When GaZn2Ag8 [C2/m, #12] is calculated with PET-OMat-S (machine-learned potential), the bulk modulus K is 84 GPa.
When neutral Sc on the Pb site in Pb2RuScO6 [P2_1/c, #14] (40-atom supercell) is calculated with LDA (remark: not the ground state), the D(E) averaged from about 0.4 eV below to about 0.4 eV above EF is 0.414 states/eV per atom, the DOS spin polarization near EF is -9.31 %, the net spin magnetization integrated over the cell is 8.434 μ_B and the highest spin magnetic moment among all atomic sites is 1.316 μ_B.
When N substituting for S (site 1 of 3) in Sc2Sb2S3Se3 [R3m] (1 in 12) is calculated with r²SCAN+D3(BJ), the cell length a is 3.840 Å, the unit-cell edge length c is 55.35 Å, the average distance from the dopant site to its 3 nearest neighbors is 2.020 Å and the relative change in volume per atom is -1.975 %.
We ran MACE-MPA-0 (machine-learned potential) on SnPb3Se4 [P4/mmm, #123] and found that its ΔEf is -0.54 eV/atom.